Relaxed structures from a DFT study of hexafluoroacetylacetone (enol) adsorbed on hydroxylated monoclinic HfO2(001), with 7.6 bridging OH per nm²

They can include metastable forms and reference structures, such as a clean host or a free molecule. Learned potentials proposed many of the starting structures, and made any amorphous part.

A slab (C5F6H18Hf32O74), relaxed in r2SCAN+rVV10 with the first 36 atoms held:
135
Lattice="10.179 0 0 0 10.3684 0 0 0 32" pbc="T T F"
H 3.292 1.962 5
H 8.381 1.962 5.001
H 3.289 7.146 5
H 8.379 7.145 5
O 3.831 1.323 5.473
O 8.92 1.323 5.473
O 3.829 6.508 5.472
O 8.919 6.507 5.472
H 0.565 0.193 5.641
H 5.654 0.192 5.641
H 0.564 5.377 5.64
H 5.653 5.374 5.643
O 4.339 3.885 5.775
O 9.429 3.885 5.775
O 4.34 9.069 5.774
O 9.429 9.069 5.774
O 1.188 0.791 6.1
O 6.277 0.791 6.099
O 1.187 5.975 6.099
O 6.276 5.973 6.1
Hf 2.993 4.966 6.691
Hf 8.083 4.966 6.691
Hf 2.994 10.15 6.691
Hf 8.083 10.15 6.691
Hf 5.069 2.405 6.925
Hf 10.159 2.406 6.925
Hf 5.069 7.59 6.924
Hf 10.158 7.59 6.924
O 1.733 3.438 7.218
O 6.823 3.437 7.218
O 1.733 8.621 7.218
O 6.823 8.621 7.218
O 3.591 1.225 8.029
O 8.681 1.225 8.029
O 3.591 6.409 8.028
O 8.681 6.409 8.028
O 4.035 3.886 8.307
O 9.124 3.886 8.307
O 4.04 9.072 8.307
O 9.12 9.073 8.318
O 5.908 1.642 8.837
O 0.807 1.651 8.843
O 0.813 6.833 8.837
O 5.902 6.832 8.832
Hf 2.463 2.769 9.196
Hf 7.557 2.77 9.205
Hf 2.466 7.958 9.199
Hf 7.546 7.962 9.206
Hf 4.695 5.402 9.648
Hf 9.791 5.399 9.649
Hf 4.713 0.212 9.659
Hf 9.785 0.218 9.663
O 1.3 4.262 9.934
O 6.388 4.261 9.933
O 1.306 9.461 9.922
O 6.398 9.448 9.964
O 3.135 1.325 10.596
O 8.208 1.327 10.631
O 3.128 6.51 10.592
O 8.217 6.513 10.592
O 3.615 3.838 10.866
O 8.713 3.828 10.863
O 3.633 9.019 10.86
O 8.71 9.03 10.895
O 0.351 0.885 11.545
O 5.455 0.899 11.547
O 0.344 6.066 11.534
O 5.459 6.091 11.513
Hf 2.044 4.94 11.812
Hf 7.158 4.967 11.788
Hf 2.054 10.12 11.806
Hf 7.163 10.143 11.863
Hf 4.253 2.385 12.255
Hf 9.372 2.384 12.295
Hf 4.304 7.583 12.26
Hf 9.381 7.589 12.272
O 0.849 3.494 12.616
O 5.923 3.531 12.603
O 0.903 8.629 12.552
O 5.991 8.67 12.619
O 2.683 1.27 13.16
O 2.731 6.451 13.151
O 7.8 6.475 13.167
O 7.779 1.29 13.273
O 3.156 3.934 13.43
O 8.248 3.967 13.393
O 3.19 9.123 13.402
O 8.312 9.168 13.5
O 4.967 1.767 14.228
O 10.097 6.931 14.243
O 10.068 1.768 14.278
O 5.013 6.922 14.252
Hf 6.701 2.822 14.447
Hf 1.706 7.903 14.487
Hf 6.783 7.928 14.539
Hf 1.669 2.758 14.56
Hf 3.726 0.206 14.769
Hf 3.747 5.385 14.78
Hf 8.856 5.384 14.765
Hf 8.887 0.226 14.937
O 0.542 9.569 15.131
O 0.511 4.429 15.315
O 5.572 4.42 15.335
O 5.534 9.546 15.285
O 2.412 1.3 15.713
H 1.133 5.056 15.743
H 6.217 5.072 15.695
O 7.493 6.426 15.716
O 2.395 6.452 15.703
H 1.087 10.113 15.733
H 6.135 10.184 15.724
O 7.191 1.23 15.767
O 8.058 3.722 15.828
O 2.904 9.001 15.937
O 2.938 3.839 15.987
O 7.963 8.997 16.016
H 3.445 3.202 16.496
H 3.39 8.396 16.5
H 8.416 8.4 16.617
H 7.349 1.528 16.699
H 7.972 3.555 16.776
O 9.48 0.752 17.003
F 0.092 8.567 17.863
O 7.34 2.4 18.113
C 9.541 0.43 18.223
F 1.612 10.079 18.214
C 0.382 9.694 18.56
C 7.847 1.958 19.157
C 8.842 0.972 19.29
F 0.402 9.356 19.853
H 9.092 0.636 20.283
C 7.286 2.594 20.447
F 5.953 2.468 20.482
F 7.577 3.904 20.46
F 7.78 2.053 21.569

A slab (C5F6H18Hf32O74), relaxed in r2SCAN+rVV10 with the first 36 atoms held:
135
Lattice="10.179 0 0 0 10.3684 0 0 0 32" pbc="T T F"
H 3.292 1.962 5
H 8.381 1.962 5.001
H 3.289 7.146 5
H 8.379 7.145 5
O 3.831 1.323 5.473
O 8.92 1.323 5.473
O 3.829 6.508 5.472
O 8.919 6.507 5.472
H 0.565 0.193 5.641
H 5.654 0.192 5.641
H 0.564 5.377 5.64
H 5.653 5.374 5.643
O 4.339 3.885 5.775
O 9.429 3.885 5.775
O 4.34 9.069 5.774
O 9.429 9.069 5.774
O 1.188 0.791 6.1
O 6.277 0.791 6.099
O 1.187 5.975 6.099
O 6.276 5.973 6.1
Hf 2.993 4.966 6.691
Hf 8.083 4.966 6.691
Hf 2.994 10.15 6.691
Hf 8.083 10.15 6.691
Hf 5.069 2.405 6.925
Hf 10.159 2.406 6.925
Hf 5.069 7.59 6.924
Hf 10.158 7.59 6.924
O 1.733 3.438 7.218
O 6.823 3.437 7.218
O 1.733 8.621 7.218
O 6.823 8.621 7.218
O 3.591 1.225 8.029
O 8.681 1.225 8.029
O 3.591 6.409 8.028
O 8.681 6.409 8.028
O 4.04 3.889 8.309
O 9.126 3.891 8.313
O 4.037 9.069 8.3
O 9.121 9.068 8.306
O 0.812 1.651 8.834
O 5.9 1.654 8.844
O 0.809 6.834 8.841
O 5.899 6.839 8.848
Hf 2.461 2.779 9.195
Hf 7.55 2.784 9.206
Hf 2.469 7.949 9.194
Hf 7.558 7.953 9.204
Hf 4.701 0.208 9.642
Hf 9.779 0.216 9.645
Hf 4.716 5.391 9.664
Hf 9.788 5.405 9.664
O 1.307 4.287 9.927
O 6.417 4.293 9.937
O 1.297 9.441 9.922
O 6.391 9.438 9.935
O 3.135 1.325 10.577
O 8.214 1.331 10.59
O 3.129 6.508 10.622
O 8.201 6.515 10.649
O 3.62 9.007 10.847
O 3.625 3.842 10.858
O 8.724 3.854 10.873
O 8.71 9.013 10.868
O 0.361 0.893 11.504
O 5.435 0.857 11.531
O 5.441 6.047 11.57
O 0.35 6.085 11.55
Hf 2.052 4.958 11.813
Hf 2.056 10.136 11.769
Hf 7.138 10.107 11.811
Hf 7.18 4.964 11.866
Hf 4.323 2.405 12.228
Hf 9.388 2.406 12.241
Hf 4.271 7.559 12.272
Hf 9.331 7.569 12.317
O 0.923 3.447 12.54
O 6.055 3.414 12.51
O 0.828 8.715 12.622
O 5.929 8.657 12.624
O 2.731 1.279 13.122
O 7.828 1.268 13.14
O 2.662 6.454 13.251
O 7.771 6.461 13.333
O 3.222 3.956 13.409
O 3.151 9.14 13.375
O 8.237 9.132 13.409
O 8.339 3.96 13.457
O 10.126 1.721 14.197
O 4.986 1.821 14.213
O 4.925 6.924 14.249
O 10.102 6.969 14.242
Hf 1.71 2.704 14.455
Hf 6.83 2.697 14.456
Hf 1.647 8.03 14.481
Hf 6.631 8.014 14.629
Hf 3.772 0.233 14.715
Hf 8.888 0.18 14.735
Hf 3.764 5.336 14.793
Hf 8.917 5.413 14.932
O 0.549 4.338 15.102
O 5.575 4.34 15.064
O 5.651 9.807 15.1
O 0.598 9.66 15.307
H 6.195 5.012 15.437
H 6.303 0.093 15.501
O 7.47 1.174 15.671
O 2.417 1.268 15.69
H 1.22 10.329 15.689
O 7.179 6.245 15.839
O 2.298 6.464 15.783
O 8.223 8.874 15.811
O 8.042 3.713 15.883
H 0.972 4.728 15.882
O 3.072 8.97 15.901
O 2.879 3.826 15.981
H 3.777 8.44 16.299
H 3.339 3.185 16.529
H 2.211 6.58 16.736
O 5.996 7.89 16.727
H 8.026 3.504 16.818
O 9.613 5.898 16.85
H 8.081 8.831 16.763
F 4.53 5.734 17.113
C 6.714 6.803 17.087
C 5.739 5.824 17.804
C 9.123 6.606 17.833
F 6.181 4.571 17.944
C 7.865 7.044 18.032
F 1.045 7.618 18.206
C 0.031 6.953 18.833
H 7.633 7.607 18.925
F 5.406 6.287 19.001
F 0.581 5.844 19.357
F 9.802 7.725 19.841
